Calculated properties

Compound; Symmetry; System; Theory; Remark; Result
amorphous InZnO_x (In/Zn = 1/5); -; "O atom (bonded to 2 In and 2 Zn; 2.97 Å from the defect) at an O vacancy (charge 0; the missing O was bonded to 1 In and 3 Zn; nearest metals Zn at 1.7 Å, Zn at 1.8 Å, Zn at 2.1 Å, In at 2.2 Å and Zn at 2.9 Å)"; HSE06 on r2SCAN geometries; "such values missed their lab check; a learned potential made the glass; it may ionize in a larger cell"; ¹⁷O quadrupole coupling C_Q (eQV_zz/h) 2.43 MHz
AlN with 6.25% cation-site Si doping compensated by 2.08% cation-site vacancies in the layered-hexagonal (h-BN-type) phase, layers held planar; -; zero external stress, random alloy modelled by one Al44Si3N48 SQS; DFT (PBEsol); not checked against measurements; energy relative to the wurtzite phase 182.4 meV per formula unit
bare (0001) face of beta-Si3N4; -; reacted H2O (split into OH (on Si) and H (on N)), coverage 0.67 × 10¹⁴ cm⁻²; r2SCAN on r2SCAN+rVV10 geometries; "the surface is metastable, as it has a lower form; other products may be lower"; adsorption-induced vacuum level shift ΔE_vac (relative to the surface without adsorbate) 0.00 eV
bare W(110); -; "reaction MoCl5 → MoCl5* (between the inhibitors) at a full inhibitor layer of iodoethane (bound by EtI → C2H4* + I* + ½ H2; 2.7 per nm²), 1.48 nm² cell"; optB88-vdW//r2SCAN+rVV10; "not checked against measurements; the inhibitors move aside, over an unknown barrier"; ΔE, separated reactants → adsorbed products -2.10 eV
ZnO; #186; substitutional S on the O site at the (11-20) prismatic stacking fault, R = 1/2[1-101], q = 0; r2SCAN meta-GGA; not checked against measurements; segregation energy at the site closest to the fault plane (negative = bound) -0.127 eV
Y,Ge-codoped polar orthorhombic (Pca2_1) ZrO2 with Y on 12.5% and Ge on 6.25% of the cation sites and compensating vacancies on 3.12% of the O sites; -; fully relaxed (zero stress), one Zr26Y4Ge2O62 SQS realization, single ferroelectric domain, Voigt axes 1 ∥ long lattice vector and 3 ∥ P counted from fluorite; r2SCAN+rVV10; "not checked against measurements; the polar phase is strongly distorted"; "elastic stiffness C11 301 GPa; elastic stiffness C22 366 GPa; elastic stiffness C33 354 GPa; elastic stiffness C23 119 GPa; elastic stiffness C13 99 GPa; elastic stiffness C12 123 GPa"
reaction MoH(CO)(g) + e⁻ → MoH⁻(g) + CO⁺(g) + e⁻; -; -; ωB97M-V//ωB97X-D3(BJ); "not checked against measurements; a ground state's spin is unsure"; 0 K thermochemical threshold energy 14.52 eV
one Sr atom on free-standing pristine monolayer 1T-ZrS2; -; where it lands, in a periodic sheet of 48 atoms; HSE06+rVV10 on r2SCAN+rVV10 geometries; the spin state depends on the k-mesh; "highest occupied level relative to vacuum on the atom side -3.96 eV; lowest unoccupied level relative to vacuum on the atom side -3.69 eV"